Simulation summary

- Ba2TiSnO6 (space group P4/mmm, tetragonal), +4.5% uniaxial deformation along [110]: r2SCAN (remark: doubtful) mean electron mass 0.77 electron masses
- zinc-blende indium(III) phosphide (space group F-43m, cubic), uniaxially strained by +1.5% along [110], zero transverse strain: RPBE mean electron mass 0.05 electron masses [experiment: unstrained InP (cubic, F-43m): electron mass = 0.08 m_e]
- Ge2ZrSnO6 (space group R3m, rhombohedral), (10-10) in-plane biaxial strain of +1%: PBEsol mean electron mass 0.76 electron masses
- Ge2SeTe, two-dimensional (2D) nanosheet: LDA (remark: doubtful) mean electron mass 0.35 electron masses
- TlSbO3 (space group R-3, rhombohedral): r2SCAN+rVV10 (remark: doubtful) mean electron mass 0.77 electron masses
- beta-silicon nitride, -1.2% uniaxial deformation along [1-100]: GFN1-xTB (tight binding) mean electron mass 1.29 electron masses [experiment: Si3N4 (amorphous): electron mass = 0.5 m_e (film, approximate value)]
- Li4TaBiNb2O12 (space group R3, rhombohedral), +1.5% uniaxial deformation along [0001]: r2SCAN+D3(BJ) mean electron mass 2.42 electron masses
- CaSrSn2O6 (space group P4/mmm, tetragonal): PBE mean electron mass 0.19 electron masses
- 2H-tungsten diselenide (space group P63/mmc, hexagonal), +4.5% shear, axes [1-100] and [0001]: GFN1-xTB (tight binding) (remark: doubtful) mean electron mass 0.55 electron masses
- Sc3InAl2N6 (space group C2, monoclinic): r2SCAN mean electron mass 0.49 electron masses
- Al3B5N8 (space group Pmm2, orthorhombic), at 3 GPa: r2SCAN mean electron mass 0.79 electron masses
- Sc3InN4 (space group R-3m), +2.4% uniaxial strain along [0001]: PBEsol mean electron mass 0.40 electron masses
- Sr2ZrTiO6 (space group Pmm2, orthorhombic): PBEsol (remark: doubtful) mean electron mass 1.04 electron masses
- K4OI2 (space group I4/mmm, tetragonal): PBE (remark: doubtful: the differences between the cells may be largely numerical noise or rounding) mean electron mass 0.35 electron masses
- HgZnS2 (space group Cm), -3% uniaxial strain along [010]: r2SCAN mean electron mass 0.11 electron masses
- Na3AgH4O4 (space group Cm, monoclinic), -0.75% uniaxial deformation along [010]: PBEsol mean electron mass 0.41 electron masses